Calculations on a free-standing (110) film of 8 cation layers cut from cubic (fluorite, Fm-3m) CeO2 (with 4 H2O taken up on each face per 42 Å² cell) with PBEsol on r2SCAN+rVV10 geometries (remark: not checked against measurements) yield an energy relative to the bulk cubic (fluorite, Fm-3m) phase and free H2O at 0 K of -78.0 meV per cation.